Task: estimate the r2SCAN result for a Zn atom (bonded to 4 O at 1.93 to 2.00 Å) in amorphous In-Zn mixed oxide with a molar In-to-Zn ratio of 1:5 (pristine, quenched model 4) (remark: such values missed their lab check; a learned potential made the glass; the sign means little, as η is near 1).
Answer: ⁶⁷Zn NMR quadrupolar coupling parameter C_Q -16.5 MHz and quadrupolar asymmetry parameter ηQ 0.91

Q: What does HSE06 on r2SCAN geometries give for a Zn atom (with a share of the trapped electrons; neighbours O at 1.94, 1.98 and 2.02 Å; nearest metal Zn at 2.42 Å; 2.9 Å from the defect) at an O vacancy holding one H (charge -1; as H on metal; the missing O was bonded to 3 In and 2 Zn; nearest metals In at 1.8 Å, Zn at 2.1 Å, In at 2.3 Å, In at 2.8 Å and Zn at 2.9 Å) in amorphous In-Zn mixed oxide with a molar In-to-Zn ratio of 1:2 (remark: such values missed their lab check; a learned potential made the glass; it may ionize in a larger cell; metals trap two of the electrons, and in HSE06 such forms are almost never as stable as charge +1)?
A: The ⁶⁷Zn NMR quadrupolar coupling parameter C_Q is 11.9 MHz and the quadrupolar asymmetry parameter ηQ is 0.27.

Q: What does LAK on r2SCAN geometries give for a Zn atom (bonded to 4 O; 2.15 Å from the defect) at an O vacancy holding two H (charge 0; as two H on metals; the missing O was bonded to 2 Ga and 1 Zn; nearest metals Ga at 1.6 Å, Ga at 2.1 Å, Zn at 2.1 Å, Ga at 3.2 Å and In at 3.5 Å) in amorphous In-Ga-Zn oxide (In:Ga:Zn = 10:1:1) (remark: such values missed their lab check; a learned potential made the glass; includes a lasting rearrangement of the glass)?
A: The ⁶⁷Zn NMR quadrupolar coupling parameter C_Q is 23.7 MHz.

Task: estimate the HSE06 on r2SCAN geometries result for a Zn atom (bonded to 5 O at 1.97 to 2.14 Å) in non-crystalline In–Ga–Zn oxide with [In]:[Ga]:[Zn] = 1:3:6 (pristine, quenched model 5) (remark: such values missed their lab check; a learned potential made the glass).
Answer: ⁶⁷Zn NMR quadrupolar coupling parameter C_Q 6.1 MHz

Task: estimate the r2SCAN result for a Zn atom (bonded to 3 O; to 4 O without the defect; 2.55 Å from the defect) at an O vacancy (charge +2; the missing O was bonded to 4 Zn; nearest metals Zn at 2.1 Å, Zn at 2.6 Å, Zn at 2.7 Å, Zn at 2.8 Å and Zn at 3.4 Å) in amorphous Ga-Zn mixed oxide with a molar Ga-to-Zn ratio of 1:5 (remark: such values missed their lab check; a learned potential made the glass).
Answer: ⁶⁷Zn NMR quadrupolar coupling parameter C_Q 48.1 MHz and quadrupolar asymmetry parameter ηQ 0.44

Q: What does r2SCAN give for a Zn atom (bonded to 4 O; 3.94 Å from the defect) at an O vacancy (charge +2; the missing O was bonded to 2 Ga and 1 Zn; nearest metals Zn at 1.9 Å, Ga at 2.5 Å, Ga at 2.8 Å, Ga at 2.8 Å and Ga at 3.2 Å) in amorphous Ga-Zn mixed oxide with a molar Ga-to-Zn ratio of 2:1 (remark: such values missed their lab check; a learned potential made the glass)?
A: The ⁶⁷Zn NMR quadrupolar coupling parameter C_Q is 50.6 MHz and the quadrupolar asymmetry parameter ηQ is 0.63.

Task: estimate the r2SCAN result for a Zn atom (bonded to 6 O; to 5 O without the defect; 3.15 Å from the defect) at an O vacancy with one H 3.6 Å away (charge -1; as H on metal; the missing O was bonded to 2 In and 1 Zn; the metals nearest to the vacant site are In at 1.6 Å, In at 2.1 Å, In at 2.2 Å, Zn at 2.6 Å and Zn at 3.1 Å) in non-crystalline In–Ga–Zn oxide with [In]:[Ga]:[Zn] = 3:1:1 (remark: such values missed their lab check; a learned potential made the glass; it may ionize in a larger cell; metals trap two of the electrons, and in HSE06 such forms are almost never as stable as charge +1).
Answer: ⁶⁷Zn NMR quadrupolar coupling parameter C_Q -11.8 MHz and quadrupolar asymmetry parameter ηQ 0.65

Task: estimate the r2SCAN result for a Zn atom (bonded to 4 O at 1.93 to 2.00 Å) in non-crystalline In–Ga–Zn oxide with [In]:[Ga]:[Zn] = 2:1:3 (pristine, quenched model 6) (remark: such values missed their lab check; a learned potential made the glass).
Answer: ⁶⁷Zn NMR quadrupolar coupling parameter C_Q -20.0 MHz and quadrupolar asymmetry parameter ηQ 0.89

Q: What does r2SCAN give for a Zn atom (bonded to 4 O at 1.98 to 2.02 Å) in amorphous In-Zn oxide (In:Zn = 2:1) (defect-free, quenched sample 6) (remark: such values missed their lab check; a learned potential made the glass)?
A: The ⁶⁷Zn NMR quadrupolar coupling parameter C_Q is 20.9 MHz and the quadrupolar asymmetry parameter ηQ is 0.09.

Q: What does r2SCAN give for a Zn atom (bonded to 4 O at 1.88 to 1.97 Å) in amorphous In-Zn oxide (In:Zn = 1:1) (defect-free, quenched sample 7) (remark: such values missed their lab check; a learned potential made the glass)?
A: The ⁶⁷Zn NMR quadrupolar coupling parameter C_Q is 21.5 MHz and the quadrupolar asymmetry parameter ηQ is 0.67.

Q: What does HSE06 on r2SCAN geometries give for a Zn atom (with a share of the trapped electrons; neighbours O at 2.03, 2.09 and 2.36 Å; nearest metal Zn at 2.40 Å; 2.82 Å from the defect) at an O vacancy holding one H (charge -1; as H on metal; the missing O was bonded to 2 Ga and 2 Zn; nearest metals Ga at 1.7 Å, Zn at 2.1 Å, Ga at 2.3 Å, Zn at 2.4 Å and Zn at 2.8 Å) in amorphous Ga-Zn mixed oxide with a molar Ga-to-Zn ratio of 1:1 (remark: such values missed their lab check; a learned potential made the glass; it may ionize in a larger cell; metals trap two of the electrons)?
A: The ⁶⁷Zn NMR quadrupolar coupling parameter C_Q is 38.9 MHz and the quadrupolar asymmetry parameter ηQ is 0.36.

Task: estimate the r2SCAN result for a Zn atom (bonded to 4 O; 3.19 Å from the defect) at an O vacancy holding one H (charge -1; as H on metal; the missing O was bonded to 1 In and 3 Zn; nearest metals Zn at 1.9 Å, Zn at 2.1 Å, Zn at 2.1 Å, In at 2.2 Å and Zn at 3.1 Å) in amorphous In-Zn oxide (In:Zn = 1:3) (remark: such values missed their lab check; a learned potential made the glass; it may ionize in a larger cell; metals trap two of the electrons, and in HSE06 such forms are almost never as stable as charge +1).
Answer: ⁶⁷Zn NMR quadrupolar coupling parameter C_Q -20.1 MHz and quadrupolar asymmetry parameter ηQ 0.16